First-principles data

## initially adsorbate-free monoclinic HfO2(-111) after uptake of 10.7 HBr per nm², periodic surface cell, 1.31 nm² in area
r2SCAN+rVV10 results
remark: a rebuilt layer, which a real surface needn't reach; from a provisional projection
mean ICOHP of the intact back bonds to Hf before the modification (surface O bonded to 1 H of the added atoms): -4.36 eV
mean ICOHP of the intact back bonds to Hf after the modification (surface O bonded to 1 H of the added atoms): -3.32 eV